gas-phase protolysis Si(CH3)3(N(CH3)2) + HCl → SiCl(CH3)3 + HN(CH3)2
functional: ωB97M-V//ωB97X-D3(BJ)
ΔH of reaction at 298 K: -55.1 kJ mol⁻¹
reaction free energy ΔG at 100 °C and 1 bar: -61.3 kJ mol⁻¹
reaction free energy ΔG at 200 °C and 1 bar: -63.2 kJ mol⁻¹
reaction free energy ΔG at 300 °C and 1 bar: -65.1 kJ mol⁻¹
reaction free energy ΔG at 400 °C and 1 bar: -66.9 kJ mol⁻¹

gas-phase dissociative electron attachment e⁻ + Se(SiMe3)F → SeF⁻ + SiMe3
functional: r²SCAN-D4//ωB97X-D3(BJ)
remark: not checked against measurements
0 K thermochemical threshold energy: 1.08 eV

gaseous SiF2I2, name: difluorodiiodosilane
functional: ωB97M-V//ωB97X-D3(BJ)
I 5p component of the MO emptied upon vertical ionization: 99 %
hole-orbital RMS radius (vertical ionisation): 2.5 angstrom

AlTi (space group P4/mmm), isolated 0.23 nm thick (111) slab, 1-atomic-layer slab at 300 K, current parallel to [11-2], indexed in the four-atom cell setting
functional: RPBE on rescaled r²SCAN geometries
remark: not checked against measurements
width-normalized ballistic conductance: 2.08 G₀/nm
conductance per unit cross-section in the ballistic limit: 0.689 ×10¹⁵ S/m²
per-area ballistic conductance ratio (G/A)/(G/A)_bulk: 0.863
conductivity relative to bulk at the same constant relaxation time: 1.02
G↑/(G↑ + G↓) in the ballistic limit (↑ = majority spin): 54 %

adsorbate-free Co (0001) facet, Cl atom (bonded to 3 Co of the surface) of reacted AlMe2Cl (split into CH3Al (on Co), CH3 (on Co) and Cl (on Co)), surface concentration Γ = 1.19 nm⁻²
functional: RPBE ΔSCF on r²SCAN+rVV10 geometries
remark: its lab check passed, but had no case like this; other products may be lower
E_B(Cl 2p3/2) (E_F = 0, calibrated to one experimental line): 198.74 eV

reaction Al(Me-amd)* → Al* + Me-amd* on Al/Ir-terminated IrAl(110), Me-amd: N,N'-dimethylacetamidinate
functional: r²SCAN+rVV10//rev-vdW-DF2
remark: the same calculation in rev-vdW-DF2 missed its lab check; the saddle has no imaginary mode on a rigid slab; DFT didn't follow the whole path
intrinsic activation energy of the surface step, from the adsorbed reactant: 1.39 eV

second transition state in the aqueous cleavage of the Si-O bond of Si(NH2)(OH)2-OSiH3 (a cluster model of silicon oxynitride) by HF with H3O⁺, 3 further explicit waters, etchant at 1 mol/L, its parts already together, associative path; at this point: Si-O breaks and H transfer
functional: B3LYP-D4/C-PCM
internuclear distance of the scissile Si–O bond to the leaving group: 2.328 angstrom
magnitude of the imaginary vibrational frequency: 122 cm^-1

alpha-O2Te, C interstitial defect
functional: r²SCAN
remark: the spin is unsure; a lower state may be missing; this charge state isn't settled
μ_C in the PAW sphere at defect charge state q = -1: 0.26 μB

Mo (space group Im-3m), isolated 1.34 nm thick (110) slab, 6-atomic-layer-thick film
functional: PBEsol on rescaled r²SCAN geometries
remark: this method missed its lab check on elements' work functions
WF: 4.67 eV

non-crystalline Al2O3 with 7.2 surface OH groups per square nanometer, reaction WF6 → WF5* + F* at a full inhibitor layer of acetic acid (bound by AcOH + OH* → C2H3O2* + H2O; 5.4 per nm²), less one molecule per cell,, in-plane cell area 1.11 nm²
functional: r²SCAN+rVV10
remark: not checked against measurements; a product has no bond to the surface, and might desorb; a surface atom is drawn up, over an unknown barrier; one patch of a glass that a learned potential made; the reference layer relaxed to a lower form; the slab has a lower form
E(adsorbed products) − E(separated reactants): -0.19 eV

dissociative electron attachment to gas-phase SbH2Br yielding Br⁻ and SbH2
functional: B2GP-PLYP-D3(BJ)//ωB97X-D3(BJ)
remark: not checked against measurements
0 K thermochemical threshold energy: -0.57 eV

GaInO4Zn (space group P2/m), Sb substitutional on Ga, Ga/Zn row ordering, q = +1, S = 1/2, near-Cs symmetry
functional: HSE
remark: this charge is never the stable one
summed spin population Σρ(Ga): 0.04 electrons
summed spin population Σρ(In): 0.01 electrons
summed spin population Σρ(O): 0.61 electrons
summed spin population Σρ(Sb): 0.29 electrons
summed spin population Σρ(Zn): 0.04 electrons

bare (0001) face of ruthenium, MoO2Cl2 adsorbed on a full inhibitor layer of butylphosphonic acid (bound by BuPO3H2 → PC4H10O3* + ½ H2; 5.7 per nm²), 1.57 nm² surface unit cell, gas-phase pressure of 10 Pa
functional: transition-state theory on rev-vdW-DF2//r²SCAN+rVV10
remark: not checked against measurements; the adsorbed precursor is ionized, so this holds only at about one per cell; the reference layer relaxed to a lower form; with estimated vibrations
common logarithm of the fraction of sites occupied by the intact molecule at equilibrium at 400 °C, disregarding reactions: -7.0

amorphous Ta50C25N25 with one Ta atom replaced by Al, mean value over the sites sampled
functional: PBEsol on r²SCAN geometries
remark: not checked against measurements; a learned potential made the glass; only 2 sites gave a value; sites were chosen for an easy hop of the host's atom
binding energy to a neighboring Ta vacancy (positive = attractive): 0.28 eV

Ti(0001) with a terrace F coverage of 3.4 nm⁻², etch step *TiF2 + *F → TiF3(g) (the Ti is an adatom, and takes F from the terrace), 1.19 nm² slab cell
functional: rev-vdW-DF2//r²SCAN+rVV10
remark: not checked against measurements; its electronic state is in doubt; r2SCAN+rVV10's magnetism here may be an artefact; the open-shell product is less sure
reaction energy to the separated products: 4.21 eV
energy to desorb the gaseous product: 3.61 eV
E_des of the product from its lowest-energy adsorbed state found: 3.85 eV

gaseous PdS, name: palladium monosulfide
functional: ωB97M-V//ωB97X-D3(BJ)
S 3p component of the MO hosting the attached electron after geometry relaxation of the anion: 70 %
Pd 4d component of the MO hosting the attached electron after geometry relaxation of the anion: 27 %
√⟨r²⟩ of the excess-electron orbital at the anion's equilibrium structure: 1.8 angstrom

α-quartz SiO2 (space group P3221), Ga on Si's site next to N on O's site, charge -1, C1 symmetry, local vibrational mode: the only one, mainly a stretch of Si-N, in a phonon gap
functional: r²SCAN
remark: its lab check passed, but had no case like this
harmonic ¹⁴N → ¹⁵N isotope shift for the defect N atom: -21.8 cm^-1
harmonic frequency shift on substituting ³⁰Si for ²⁸Si at a neighboring site 1.69 Å from the defect N atom: -8.5 cm^-1

clean C54 TiSi2(001) surface, Ti atom (in Cl3Ti; bonded to 3 Cl, and to 2 Si and 2 Ti of the surface) of reacted TiCl4 (split into Cl3Ti (on Si and Ti) and Cl (on Ti)), surface concentration Γ = 0.64 nm⁻²
functional: PBEsol ΔSCF on r²SCAN+rVV10 geometries
remark: its lab check passed, but had no case like this; the thin slab distorts; the surface is metastable, as it has a lower form; other products may be lower; less sure for a transition metal in a compound
Ti 2p3/2 core-level shift with respect to the substrate line: 1.00 eV

Pca2_1 Hf0.5Zr0.5O2 (100) slab in vacuum (7 cation layers), adsorbate-free, polar along c, Hf and Zr ordered in alternate layers
functional: r²SCAN+rVV10
remark: not checked against measurements
layer-resolved ECoN, cation layer 1 from the positive (P+) polar surface: 4.8
layer-resolved ECoN, cation layer 2 from the positive (P+) polar surface: 6.2
layer-resolved ECoN, cation layer 3 from the positive (P+) polar surface: 6.5
layer-resolved ECoN, cation layer 4 from the positive (P+) polar surface: 6.6
layer-resolved ECoN, cation layer 5 from the positive (P+) polar surface: 6.6
layer-resolved ECoN, cation layer 6 from the positive (P+) polar surface: 6.2

HfO2 (polar orthorhombic, No. 29) doped with Y and Nb on 12.5% and 12.5% of the cation sites respectively, zero stress, single Hf24Y4Nb4O64 SQS, single domain, axis 1 ∥ long axis, axis 3 ∥ P (fluorite reference)
functional: DFT-LDA
remark: not checked against measurements
stiffness coefficient C11: 392 GPa
stiffness coefficient C22: 395 GPa
stiffness coefficient C33: 372 GPa
stiffness coefficient C23: 134 GPa
stiffness coefficient C13: 124 GPa
stiffness coefficient C12: 160 GPa

reaction Ti(N(CH3)2)2(NH)Cl* → Ti(N(CH3)2)2(HCl)N* on N/Ti-terminated TiN(100)
functional: optB88-vdW//rev-vdW-DF2
remark: this method puts whole depositions too far uphill
ΔE_rxn (species adsorbed separately): 5.12 eV

CTa2 (space group P-3m1)
functional: r²SCAN
bulk modulus: 270 GPa

a-In–Ga–Zn–O with cation ratio In:Ga:Zn = 5:1:6, O atom (bonded to 2 In and 2 Zn; 3.59 Å from the defect) at interstitial H (charge +1; as a hydroxyl; nearest metals Zn at 2.4 Å, Zn at 2.6 Å, In at 2.7 Å, In at 2.9 Å and Zn at 3.0 Å)
functional: LAK on r²SCAN geometries
remark: such values missed their lab check; a learned potential made the glass
C_Q(¹⁷O): -2.02 MHz

solid Ga(C9H15N2)(Me)2 (C9H15N2 has SMILES CC(C)(C)NCc1ccc[n-]1), molecular crystal, space group P21/c, 4 formula units per primitive cell, hypothetical packing copied from the Al analogue
functional: rev-vdW-DF2
average Ga–N bond length: 2.044 angstrom
average Ga–C bond length: 1.977 angstrom
shortest intermolecular carbon–hydrogen contact distance: 2.31 angstrom
shortest intermolecular nitrogen–hydrogen contact distance: 2.70 angstrom
closest intermolecular H···H contact: 2.31 angstrom
shortest intermolecular gallium–carbon contact distance: 4.16 angstrom

bare (110) face of tungsten, reaction [C2H5O]* + Mo(PhEt)2 → [C2H5O]Mo(PhEt)* + PhEt (Mo(PhEt)2 = bis(ethylbenzene)molybdenum) at a full inhibitor layer of ethanol (bound by EtOH → C2H5O* + ½ H2; 6.7 per nm²), 1.48 nm² surface unit cell, gas-phase pressure of 10 Pa
functional: transition-state theory on rev-vdW-DF2//r²SCAN+rVV10
remark: not checked against measurements; from a constrained structure, not a true saddle; its electronic state is in doubt; the final products' energy is unknown; with estimated vibrations
log10 of the site-normalized net reaction rate in s⁻¹ at 150 °C, with competing channels neglected: -64.2
log10 of the site-normalized net reaction rate in s⁻¹ at 250 °C, with competing channels neglected: -52.5
log10 of the site-normalized net reaction rate in s⁻¹ at 350 °C, with competing channels neglected: -44.5

a-In–Ga–Zn–O with cation ratio In:Ga:Zn = 3:1:2, O atom (neighbours Ga at 1.86 Å (which has 4 O), Ga at 1.96 Å (4 O), In at 2.27 Å (5 O), In at 2.57 Å (6 O); 2.08 Å from the defect) at an O vacancy (charge 0; the missing O was bonded to 1 In, 2 Ga and 1 Zn; nearest metals In at 1.7 Å, Ga at 2.0 Å, Zn at 2.1 Å, Ga at 2.2 Å and In at 3.7 Å), broadening width 1 eV, energies corrected to reproduce the experimental peak in ZnO
functional: LAK with a full core hole on r²SCAN geometries
remark: not checked against measurements; a learned potential made the glass; it may ionize in a larger cell
absolute height of the 1st of 3 peaks in the oxygen K-edge absorption spectrum: 1.09 Mb
oxygen K-edge photoabsorption cross section at peak 2 of 3: 0.77 Mb
O K-edge XAS peak height (absolute cross section, 3rd of 3 peaks): 0.56 Mb

Mo vacancy on Mo/Si-terminated A15 Mo3Si(211), non-reconstructed surface, lowest-γ termination
functional: RPBE + transition-state theory with r²SCAN vibrations
remark: the same calculation in r2SCAN missed its lab check on pure metals' adatoms; this ideal face wouldn't be stable in equilibrium
log10 of the single-defect diffusivity transverse to [01-1] in cm² s⁻¹ at 300 °C: -17.0
log10(δD_s / cm³ s⁻¹) at 100 °C across [01-1], stoichiometric crystal: -40.1
log10(δD_s / cm³ s⁻¹) at 300 °C across [01-1], stoichiometric crystal: -29.3
log10(δD_s / cm³ s⁻¹) at 400 °C across [01-1], stoichiometric crystal: -26.2

a-Ga-Zn-O (cation ratio Ga:Zn = 1:1), O atom (bonded to 2 Ga and 1 Zn; 3.00 Å from the defect) at an O vacancy (charge 0; the missing O was bonded to 1 Ga and 3 Zn; nearest metals Zn at 1.5 Å, Ga at 1.7 Å, Zn at 1.8 Å, Zn at 2.5 Å and Ga at 3.3 Å)
functional: HSE06 on r²SCAN geometries
remark: such values missed their lab check; a learned potential made the glass
C_Q(¹⁷O): 4.82 MHz

hydroxylated monoclinic HfO2(-111), with 2.3 terminal OH and 2.3 bridging OH per nm², Hf atom (bonded to 3 N and 5 C) of intact adsorbed HfCp(NMe2)3, coverage 0.76 per nm²
functional: r²SCAN ΔSCF on r²SCAN+rVV10 geometries
remark: its lab check passed, but had no case like this; less sure for a transition metal in a compound
Hf 4f7/2 core-level shift with respect to the substrate line: -0.10 eV
Hf 4f7/2 BE shift from the substrate line (initial-state part only): 0.00 eV
final-state term of ΔE_B(Hf 4f7/2) relative to the substrate peak: -0.10 eV

otherwise H-terminated diamond (111) surface, reaction H(g) + Cl* → HCl(g) (abstraction by a radical) at a surface C atom, adjacent C-H group, surface supercell of 0.88 nm²
functional: ωB97M-V//r²SCAN+rVV10 with a CCSD(T) cluster correction
remark: not checked against measurements
E_ads of the unreacted molecule (negative = bound): 0.01 eV
reaction energy after desorption of the gaseous product, relative to the separated reactants: -0.66 eV
E(adsorbed products) − E(separated reactants), before desorption: -0.87 eV
desorption energy of the volatile product: 0.21 eV

zinc-blende GeSi (space group F-43m), Sn on Ge's site, ordered model, neutral, 1e20 defects/cm³
functional: r²SCAN + T-matrix and Boltzmann transport
remark: this method missed its lab check; the real, disordered material conducts heat much less well
average defect scattering rate of 0.5 THz phonons from the force-constant difference alone: 0.00068 ns⁻¹
average defect scattering rate of 1 THz phonons from the force-constant difference alone: 0.011 ns⁻¹
average defect scattering rate of 1.5 THz phonons from the force-constant difference alone: 0.066 ns⁻¹
average defect scattering rate of 2 THz phonons from the force-constant difference alone: 0.37 ns⁻¹
average defect scattering rate of 3 THz phonons from the force-constant difference alone: 12 ns⁻¹
average defect scattering rate of 4 THz phonons from the force-constant difference alone: 8.9 ns⁻¹

native copper oxide modeled as Cu2O(100) with 5.6 bridging OH nm⁻², reaction O-H* + Hf(MeCp)2Me(OMe) → O-Hf(MeCp)2(OMe)* + CH4 (Hf(MeCp)2Me(OMe) = methoxo(methyl)bis(methylcyclopentadienyl)hafnium), in-plane cell area 1.43 nm²
functional: r²SCAN+rVV10
remark: this method missed its lab check on barriers
reaction barrier from the adsorbed state: 0.86 eV
transition-state energy relative to the separated reactants: -0.37 eV